Relaxed structures from a DFT study of Si on Sb's site at the Al core of the 30° Shockley partial in AlSb (F-43m)

They can include metastable forms and reference structures, such as a clean host or a free molecule. Learned potentials proposed many of the starting structures, and made any amorphous part.

The defect in the dipole's cell (Al288Sb287Si, charge -1), relaxed in r2SCAN:
576
Lattice="23.3494 -21.4254 1.0394 22.1577 21.4254 -0.9375 0 0 17.4789" pbc="T T T"
Sb 13.61 10.254 -0.4
Al 16.154 11.134 -0.263
Al 31.29 11.134 -0.328
Sb 26.313 6.647 -0.173
Sb 18.731 6.683 -0.212
Al 28.823 7.545 -0.234
Al 21.264 7.559 -0.175
Sb 21.23 10.235 -0.191
Sb 28.787 10.22 -0.242
Al 23.756 11.119 -0.186
Sb 16.18 13.815 -0.234
Al 18.72 14.699 -0.156
Al 26.271 14.687 -0.18
Sb 23.876 3.099 -0.088
Al 18.806 4.01 -0.138
Al 26.402 3.966 -0.094
Sb 23.754 13.796 -0.147
Sb 18.787 17.376 -0.062
Sb 26.297 17.364 -0.097
Al 16.576 0.457 0.046
Al 21.325 18.282 -0.037
Sb 14.119 -0.487 0.135
Al 24.027 0.426 0.061
Al 14.141 -3.17 0.298
Al 29.28 -3.102 0.262
Sb 31.904 -7.544 0.428
Sb 34.457 -3.901 0.419
Al 11.682 -6.87 0.5
Al 34.438 -6.602 0.524
Sb 11.71 -4.239 0.507
Sb 9.133 -7.635 0.642
Al 6.641 -3.15 0.772
Al 37.015 -3.062 0.911
Sb 6.695 -0.456 0.931
Al 4.246 0.489 1.044
Sb 44.894 -0.461 1.167
Al 42.392 0.447 1.235
Sb 4.606 3.146 1.319
Sb 37.174 -0.402 1.369
Al 7.175 4.018 1.393
Sb 7.236 6.697 1.494
Al 37.568 4.075 1.62
Sb 37.614 6.738 1.657
Al 9.787 7.558 1.7
Sb 12.44 3.077 1.825
Sb 35.064 3.253 1.813
Al 32.579 7.609 1.807
Sb 32.564 10.273 1.832
Al 12.341 11.18 1.76
Sb 14.911 6.685 1.867
Sb 30.089 6.668 1.94
Sb 17.429 10.247 1.935
Sb 10.437 -0.669 1.996
Al 14.97 4.007 1.952
Al 30.145 3.987 2.019
Sb 22.528 6.666 2.017
Al 25.052 7.548 2.007
Al 17.45 7.569 1.959
Sb 25.012 10.224 1.995
Al 19.964 11.129 1.992
Al 27.53 11.11 1.951
Sb 19.976 13.806 2.031
Sb 27.519 13.784 1.986
Al 22.505 14.696 2.049
Sb 27.659 3.048 2.084
Sb 20.08 3.113 2.068
Al 22.609 3.99 2.087
Sb 22.557 17.374 2.142
Al 25.08 18.282 2.116
Sb 25.348 -0.448 2.23
Sb 32.701 -0.439 2.156
Al 20.246 0.443 2.245
Sb 17.734 -0.449 2.291
Al 12.822 0.45 2.252
Sb 20.397 -18.297 2.397
Al 22.915 -17.388 2.359
Sb 22.989 -14.712 2.442
Al 22.991 -6.681 2.449
Sb 22.933 -4.01 2.374
Al 17.878 -3.122 2.403
Al 25.456 -3.114 2.392
Al 27.916 0.357 2.361
Al 17.965 -13.806 2.507
Al 25.516 -13.816 2.451
Sb 17.974 -11.135 2.533
Sb 25.545 -11.14 2.482
Al 20.49 -10.246 2.484
Al 28.077 -10.246 2.529
Sb 20.47 -7.573 2.465
Sb 28.07 -7.572 2.5
Al 15.418 -6.707 2.55
Sb 15.376 -4.031 2.498
Sb 30.541 -3.98 2.507
Al 33.067 -3.061 2.526
Al 30.596 -6.652 2.586
Al 10.398 -3.284 2.619
Al 35.025 0.714 2.629
Sb 33.163 -11.171 2.689
Al 12.931 -10.293 2.675
Sb 12.918 -7.628 2.71
Sb 35.711 -7.549 2.74
Al 7.871 -6.758 2.841
Sb 7.884 -4.092 2.905
Al 38.26 -6.696 2.98
Al 8.161 0.46 3.001
Sb 38.317 -4.018 3.071
Al 40.879 -3.142 3.17
Sb 3.078 -0.459 3.237
Al 0.584 0.459 3.301
Sb 41.138 -0.471 3.399
Al 38.635 0.399 3.506
Sb 8.499 3.087 3.561
Sb 38.796 3.101 3.754
Al 11.078 3.917 3.942
Sb 11.073 6.621 3.915
Al 36.353 7.6 3.862
Al 33.839 4.152 4.009
Sb 33.818 6.799 3.997
Al 13.609 7.558 4.028
Sb 13.61 10.253 3.97
Al 31.305 11.135 4.036
Al 28.831 7.561 4.128
Sb 28.794 10.236 4.126
Al 16.15 11.14 4.108
Sb 16.17 13.823 4.139
Sb 16.257 3.114 4.178
Sb 31.408 3.063 4.175
Al 18.796 3.999 4.234
Al 26.407 3.983 4.247
Sb 18.725 6.675 4.159
Sb 26.319 6.662 4.187
Al 21.259 7.557 4.195
Sb 21.23 10.234 4.178
Al 23.758 11.121 4.184
Sb 23.765 13.8 4.221
Al 18.711 14.7 4.219
Al 26.286 14.695 4.189
Al 31.315 0.337 4.335
Sb 23.886 3.099 4.275
Sb 18.768 17.377 4.318
Sb 26.339 17.377 4.27
Al 21.303 18.281 4.339
Sb 21.544 -0.453 4.416
Si 29.021 -0.459 4.411
Al 16.412 0.45 4.444
Al 24.059 0.421 4.396
Sb 24.162 -18.287 4.538
Al 21.663 -3.124 4.55
Al 19.137 -17.399 4.598
Al 26.698 -17.38 4.551
Sb 26.778 -14.704 4.64
Al 21.727 -13.817 4.634
Sb 24.266 -7.566 4.641
Sb 19.15 -4.018 4.584
Sb 26.763 -3.991 4.582
Al 29.241 -2.899 4.607
Sb 13.88 -0.468 4.562
Sb 19.21 -14.718 4.674
Al 29.318 -13.815 4.708
Sb 21.75 -11.139 4.666
Sb 29.357 -11.133 4.727
Al 16.713 -10.258 4.73
Al 24.275 -10.241 4.662
Sb 16.695 -7.587 4.719
Al 19.207 -6.69 4.652
Al 26.794 -6.66 4.667
Al 14.098 -3.139 4.673
Sb 14.208 -11.167 4.827
Al 31.896 -10.236 4.847
Sb 31.91 -7.544 4.788
Sb 34.471 -3.897 4.778
Al 11.623 -6.697 4.877
Al 34.444 -6.598 4.888
Sb 11.59 -3.998 4.891
Sb 9.127 -7.62 5.011
Al 6.707 -3.155 5.136
Sb 6.973 -0.471 5.241
Al 35.082 0.706 5.239
Al 37.051 -3.097 5.26
Al 4.443 0.457 5.375
Sb 44.815 -0.461 5.561
Al 42.315 0.45 5.638
Sb 37.411 -0.471 5.719
Sb 4.636 3.131 5.678
Al 7.193 4.009 5.743
Sb 7.247 6.691 5.85
Al 37.592 4.077 5.957
Sb 37.623 6.74 6.025
Sb 35.106 3.227 6.135
Al 9.793 7.558 6.062
Al 12.341 11.183 6.128
Sb 12.399 3.051 6.218
Sb 14.899 6.666 6.241
Al 32.573 7.621 6.206
Sb 32.562 10.282 6.214
Al 14.947 3.982 6.33
Al 30.135 3.994 6.326
Sb 30.085 6.675 6.306
Al 17.44 7.559 6.328
Sb 17.426 10.239 6.301
Al 27.529 11.106 6.322
Sb 32.91 -0.392 6.432
Al 27.874 0.363 6.404
Sb 20.087 3.113 6.434
Sb 27.649 3.06 6.427
Al 22.613 3.991 6.444
Sb 22.531 6.667 6.384
Al 25.055 7.546 6.371
Sb 25.012 10.222 6.365
Al 19.962 11.123 6.36
Sb 19.98 13.801 6.396
Sb 27.513 13.778 6.363
Al 22.508 14.695 6.414
Sb 22.566 17.374 6.499
Al 25.089 18.287 6.471
Sb 17.764 -0.455 6.593
Sb 25.321 -0.449 6.6
Al 20.268 0.443 6.574
Al 22.902 -17.386 6.732
Sb 22.931 -4.012 6.749
Al 25.453 -3.116 6.735
Sb 20.38 -18.295 6.771
Sb 22.984 -14.709 6.812
Al 25.51 -13.807 6.822
Sb 25.546 -11.131 6.85
Sb 20.468 -7.572 6.841
Al 22.989 -6.682 6.819
Sb 15.379 -4.037 6.839
Sb 30.563 -3.953 6.798
Al 17.881 -3.127 6.756
Al 12.666 0.431 6.804
Al 17.971 -13.803 6.874
Sb 17.975 -11.132 6.907
Al 20.491 -10.245 6.856
Al 28.08 -10.236 6.899
Sb 28.082 -7.559 6.863
Al 15.424 -6.711 6.904
Al 30.61 -6.629 6.935
Al 33.095 -3.027 6.882
Al 12.931 -10.295 7.01
Sb 12.922 -7.632 7.005
Sb 33.165 -11.172 7.054
Sb 35.707 -7.547 7.111
Al 7.866 -6.769 7.22
Al 10.372 -3.279 7.194
Sb 7.862 -4.107 7.312
Al 38.254 -6.692 7.361
Sb 38.3 -4.012 7.467
Sb 3.122 -0.452 7.529
Al 40.859 -3.132 7.552
Al 0.622 0.46 7.615
Al 8.002 0.488 7.557
Sb 10.369 -0.661 7.81
Sb 41.051 -0.455 7.821
Al 38.542 0.472 7.962
Sb 8.461 3.117 7.953
Sb 38.78 3.147 8.136
Al 36.356 7.613 8.228
Al 11.055 3.932 8.324
Al 33.855 4.049 8.347
Sb 11.064 6.631 8.288
Sb 13.61 10.254 8.338
Sb 33.848 6.724 8.354
Al 13.605 7.56 8.398
Al 31.291 11.134 8.409
Sb 16.279 3.115 8.544
Sb 31.383 3.125 8.525
Sb 18.731 6.683 8.527
Al 28.824 7.545 8.498
Sb 21.23 10.235 8.549
Sb 28.787 10.22 8.497
Al 16.154 11.134 8.476
Sb 16.181 13.815 8.505
Al 31.594 0.455 8.6
Sb 23.876 3.101 8.645
Al 18.806 4.01 8.598
Al 26.4 3.969 8.601
Sb 26.313 6.649 8.555
Al 21.264 7.56 8.562
Al 23.756 11.118 8.554
Sb 23.754 13.796 8.593
Al 18.72 14.699 8.583
Al 26.271 14.687 8.56
Sb 26.296 17.364 8.643
Sb 29.08 -0.445 8.703
Sb 18.788 17.376 8.676
Al 21.326 18.282 8.703
Sb 21.506 -0.451 8.792
Al 24.029 0.427 8.758
Al 16.576 0.457 8.786
Sb 24.171 -18.288 8.897
Al 26.708 -17.383 8.907
Sb 26.747 -4.004 8.943
Al 21.652 -3.122 8.917
Sb 14.119 -0.487 8.875
Al 19.138 -17.394 8.977
Sb 19.209 -14.714 9.046
Sb 26.783 -14.707 8.999
Al 21.726 -13.818 9.006
Sb 21.752 -11.141 9.035
Al 24.276 -10.246 9.033
Sb 24.266 -7.571 9.009
Al 19.195 -6.686 9.023
Al 26.795 -6.675 9.032
Sb 19.135 -4.012 8.956
Al 14.141 -3.169 9.038
Al 29.282 -3.1 8.973
Al 29.324 -13.825 9.069
Sb 29.358 -11.141 9.092
Al 16.704 -10.254 9.1
Sb 16.679 -7.581 9.092
Sb 31.904 -7.543 9.149
Sb 34.457 -3.901 9.147
Sb 14.188 -11.14 9.197
Al 31.895 -10.238 9.211
Al 11.682 -6.87 9.239
Sb 11.71 -4.239 9.247
Al 34.438 -6.602 9.26
Sb 9.133 -7.634 9.381
Al 6.641 -3.15 9.511
Al 37.015 -3.064 9.648
Sb 6.695 -0.456 9.671
Al 4.246 0.489 9.783
Sb 44.896 -0.461 9.905
Al 42.395 0.448 9.971
Sb 37.189 -0.404 10.108
Sb 4.606 3.146 10.058
Al 7.174 4.018 10.132
Sb 7.236 6.697 10.232
Al 37.572 4.077 10.356
Sb 37.616 6.74 10.395
Al 9.787 7.558 10.438
Sb 35.066 3.257 10.549
Al 32.582 7.613 10.543
Al 12.341 11.179 10.498
Sb 12.44 3.077 10.565
Sb 14.911 6.685 10.607
Sb 32.564 10.276 10.57
Sb 10.437 -0.669 10.736
Al 14.971 4.007 10.691
Al 30.16 3.991 10.737
Sb 30.091 6.671 10.677
Al 25.054 7.543 10.741
Al 17.45 7.569 10.699
Sb 17.429 10.247 10.675
Sb 25.013 10.22 10.733
Al 19.964 11.128 10.732
Al 27.53 11.109 10.69
Sb 27.519 13.782 10.726
Sb 20.08 3.113 10.806
Sb 27.653 3.098 10.806
Al 22.607 3.992 10.818
Sb 22.528 6.667 10.755
Sb 19.976 13.806 10.771
Al 22.505 14.696 10.789
Sb 32.736 -0.45 10.853
Al 27.825 0.424 10.899
Sb 22.557 17.374 10.881
Al 25.08 18.282 10.856
Sb 25.307 -0.458 10.956
Sb 17.738 -0.448 11.029
Al 12.822 0.45 10.992
Al 20.251 0.444 10.977
Sb 20.397 -18.297 11.135
Al 22.915 -17.388 11.098
Sb 22.932 -4.012 11.111
Al 17.88 -3.122 11.142
Al 25.459 -3.128 11.11
Sb 22.989 -14.712 11.18
Al 17.967 -13.805 11.245
Al 25.516 -13.818 11.19
Sb 25.545 -11.141 11.22
Al 20.491 -10.246 11.222
Sb 20.47 -7.573 11.204
Sb 28.071 -7.575 11.235
Al 22.992 -6.684 11.185
Sb 15.377 -4.031 11.238
Sb 30.562 -4.003 11.211
Sb 17.974 -11.134 11.272
Al 28.077 -10.25 11.266
Al 15.419 -6.706 11.289
Al 30.605 -6.677 11.316
Al 33.088 -3.072 11.268
Sb 33.162 -11.17 11.424
Al 12.932 -10.291 11.414
Sb 12.919 -7.627 11.449
Al 10.398 -3.284 11.358
Al 35.047 0.717 11.36
Sb 35.712 -7.55 11.477
Al 7.871 -6.759 11.58
Sb 7.884 -4.093 11.644
Al 38.261 -6.697 11.719
Al 8.161 0.46 11.74
Sb 38.32 -4.019 11.808
Al 40.882 -3.143 11.909
Sb 3.077 -0.459 11.976
Al 0.584 0.459 12.04
Sb 41.147 -0.473 12.138
Al 38.647 0.4 12.244
Sb 8.499 3.087 12.301
Sb 38.798 3.102 12.492
Al 36.361 7.607 12.601
Al 11.077 3.917 12.681
Al 33.863 4.173 12.747
Sb 11.072 6.622 12.654
Sb 33.824 6.814 12.736
Sb 13.609 10.253 12.71
Al 13.609 7.558 12.767
Al 16.15 11.139 12.848
Al 31.306 11.135 12.776
Sb 16.258 3.114 12.917
Sb 31.422 3.102 12.916
Sb 18.726 6.675 12.899
Sb 26.319 6.663 12.928
Al 21.26 7.556 12.934
Al 28.833 7.559 12.867
Sb 21.231 10.233 12.918
Sb 28.795 10.234 12.865
Al 23.759 11.117 12.924
Sb 16.17 13.823 12.879
Al 26.286 14.694 12.928
Sb 23.878 3.104 13.014
Al 18.797 3.999 12.974
Al 26.394 3.986 12.988
Sb 23.766 13.797 12.961
Al 18.711 14.7 12.958
Sb 26.339 17.376 13.009
Al 24.05 0.433 13.135
Al 31.52 0.403 13.069
Sb 18.768 17.377 13.059
Al 21.304 18.281 13.079
Sb 21.541 -0.453 13.155
Sb 29.016 -0.458 13.152
Al 16.415 0.45 13.183
Sb 24.161 -18.287 13.277
Al 19.14 -17.399 13.337
Al 26.697 -17.381 13.291
Sb 19.152 -4.017 13.323
Sb 26.731 -4.018 13.325
Al 21.666 -3.125 13.289
Sb 13.883 -0.468 13.301
Sb 19.21 -14.719 13.414
Sb 26.778 -14.705 13.379
Al 21.727 -13.82 13.374
Al 29.317 -13.816 13.447
Sb 21.748 -11.142 13.405
Al 24.273 -10.25 13.401
Sb 24.258 -7.576 13.38
Al 19.209 -6.689 13.391
Al 26.789 -6.69 13.407
Al 14.098 -3.139 13.412
Al 29.26 -3.118 13.365
Sb 29.357 -11.135 13.466
Al 16.716 -10.255 13.469
Sb 16.696 -7.584 13.458
Sb 31.914 -7.551 13.527
Sb 34.48 -3.903 13.518
Sb 14.211 -11.161 13.567
Al 31.898 -10.243 13.586
Al 11.623 -6.697 13.616
Al 34.449 -6.607 13.628
Sb 11.59 -3.999 13.631
Sb 9.127 -7.62 13.75
Al 6.706 -3.156 13.876
Al 37.061 -3.098 13.999
Sb 6.973 -0.472 13.981
Al 35.108 0.716 13.975
Al 4.443 0.457 14.115
Sb 44.816 -0.461 14.301
Al 42.316 0.45 14.38
Sb 4.636 3.131 14.418
Sb 37.427 -0.473 14.457
Al 7.193 4.008 14.482
Sb 7.246 6.691 14.59
Al 37.599 4.08 14.698
Sb 37.625 6.742 14.766
Al 9.793 7.558 14.803
Sb 35.111 3.233 14.877
Al 32.575 7.623 14.948
Al 12.341 11.181 14.869
Sb 12.399 3.051 14.957
Sb 14.899 6.666 14.981
Sb 30.085 6.676 15.048
Sb 17.426 10.238 15.041
Sb 32.562 10.283 14.954
Al 14.948 3.982 15.07
Al 30.149 3.997 15.088
Sb 22.531 6.666 15.125
Al 25.056 7.541 15.118
Al 17.441 7.558 15.068
Sb 25.013 10.218 15.106
Al 19.962 11.122 15.1
Al 27.529 11.104 15.063
Sb 19.98 13.8 15.136
Sb 27.513 13.777 15.102
Sb 32.957 -0.389 15.217
Sb 20.087 3.113 15.175
Sb 27.644 3.099 15.183
Al 22.612 3.992 15.193
Al 22.508 14.695 15.152
Sb 22.565 17.373 15.239
Al 25.088 18.287 15.21
Sb 17.767 -0.454 15.334
Al 20.272 0.443 15.32
Al 27.782 0.425 15.345
Sb 25.275 -0.462 15.354
Sb 20.38 -18.295 15.511
Al 22.903 -17.387 15.472
Sb 22.928 -4.014 15.491
Al 17.881 -3.127 15.497
Al 25.453 -3.13 15.498
Al 12.667 0.431 15.543
Sb 22.984 -14.71 15.552
Al 17.973 -13.802 15.614
Al 25.51 -13.809 15.562
Sb 17.976 -11.131 15.647
Sb 25.545 -11.134 15.59
Al 20.492 -10.245 15.596
Al 28.08 -10.242 15.64
Sb 20.468 -7.572 15.581
Sb 28.081 -7.565 15.608
Al 15.424 -6.711 15.644
Al 22.989 -6.686 15.561
Sb 15.379 -4.037 15.578
Sb 30.586 -3.982 15.584
Al 33.118 -3.038 15.627
Sb 12.922 -7.632 15.744
Al 30.617 -6.661 15.687
Sb 33.164 -11.172 15.797
Al 12.931 -10.295 15.75
Sb 35.707 -7.548 15.854
Al 10.372 -3.28 15.933
Al 7.865 -6.77 15.96
Al 38.255 -6.693 16.101
Sb 7.862 -4.108 16.051
Sb 38.301 -4.012 16.209
Al 40.86 -3.133 16.293
Sb 3.122 -0.452 16.269
Al 8.002 0.488 16.296
Al 0.622 0.46 16.356
Sb 10.369 -0.662 16.548
Sb 41.051 -0.455 16.562
Al 38.541 0.472 16.71
Sb 8.461 3.117 16.692
Sb 38.78 3.147 16.879
Sb 11.064 6.631 17.028
Al 36.356 7.612 16.969
Al 11.055 3.932 17.064
Al 33.856 4.049 17.093
Sb 33.848 6.723 17.095
Al 13.605 7.56 17.138
Sb 16.279 3.115 17.283
Sb 31.384 3.125 17.283
Al 31.596 0.455 17.37
Sb 21.504 -0.451 17.542
Sb 29.084 -0.439 17.528
Sb 24.171 -18.288 17.637
Al 26.708 -17.383 17.647
Al 19.138 -17.394 17.717
Sb 26.782 -14.707 17.739
Al 21.726 -13.818 17.747
Sb 19.134 -4.012 17.695
Sb 26.745 -4.005 17.701
Al 21.651 -3.122 17.664
Sb 19.209 -14.715 17.787
Al 29.324 -13.826 17.81
Sb 21.752 -11.141 17.776
Sb 29.358 -11.142 17.834
Al 16.704 -10.255 17.84
Al 24.276 -10.246 17.774
Sb 16.679 -7.581 17.832
Sb 24.266 -7.572 17.751
Al 19.195 -6.686 17.764
Al 26.794 -6.676 17.778
Sb 14.188 -11.14 17.937
Al 31.895 -10.239 17.957
